{"compound": "Dy2ThSi4", "space_group": "Immm, #71", "system": "(001) surface plane, sites: 2", "method": "RPA, on RPBE's structures", "adsorption energy of CO in the RPA [eV]": -0.74}